r2SCAN+D3(BJ) run on CdHgMgSeTe2 (#1) finished: energy of mixing from Cd2HgSeTe2 and Mg2HgSeTe2 in the Cm structure = -6.820 meV/atom